Computed values

DFT-r2SCAN run on LiLuSn (P63mc, no. 186) finished: plasma frequency ωp = 2.10 eV, rms electron group velocity at EF = 4.50 ×10⁵ m/s, ρ0λ product = 53.2 ×10⁻¹⁶ Ω m², lowest free-carrier plasma energy = 1.84 eV, maximum plasma frequency = 2.21 eV, ρλ product along the best axis = 50.1 ×10⁻¹⁶ Ω m²
DFT-r2SCAN run on La2PdCu3 (Fmmm, no. 69) finished: plasma frequency ωp = 4.24 eV, rms electron group velocity at EF = 4.39 ×10⁵ m/s, ρ0λ product = 13.2 ×10⁻¹⁶ Ω m², lowest free-carrier plasma energy = 3.60 eV, maximum plasma frequency = 4.57 eV, ρλ product along the best axis = 11.9 ×10⁻¹⁶ Ω m²
DFT-r2SCAN run on HfTi2V (P4/mmm, no. 123) finished: plasma frequency ωp = 3.59 eV, rms electron group velocity at EF = 2.97 ×10⁵ m/s, ρ0λ product = 12.1 ×10⁻¹⁶ Ω m², lowest free-carrier plasma energy = 3.26 eV, maximum plasma frequency = 3.74 eV, ρλ product along the best axis = 10.9 ×10⁻¹⁶ Ω m²
DFT-r2SCAN run on Pd8AuBi2 (C2/m, no. 12) finished: plasma frequency ωp = 3.54 eV, rms electron group velocity at EF = 4.32 ×10⁵ m/s, ρ0λ product = 18.3 ×10⁻¹⁶ Ω m², lowest free-carrier plasma energy = 3.13 eV, maximum plasma frequency = 3.75 eV, ρλ product along the best axis = 16.4 ×10⁻¹⁶ Ω m²